r2SCAN run on CaCe2F4Se2 (space group I4/mmm) finished: number of 2p electrons per fluorine atom in filled states = 5.7, VBM-referenced center of mass of the occupied F 2p partial DOS = -6.64 eV